According to r2SCAN+D3(BJ), a free-standing 2D crystal of ordered MoS1.5Se0.5 (space group No. 12) (3L) (remark: doubtful) has an E_vac − E_VBM of 5.2 eV.
According to MACE-MPA-0 (machine-learned potential), ordered Sn0.5Ge0.25Si0.25O2 (space group No. 47) has a formation energy from the elements of -1.9 eV/atom.
At the PET-OMat-S (machine-learned potential) level, the (100) face of Y2Pd2Pb intermetallic (space group No. 127) (11.6-Å-thick slab) shows a surface energy of 1.0 J/m2.
At the PBE level, Cs2RbGa9 intermetallic (space group No. 119) shows a formation energy from the elements of -0.2 eV/atom.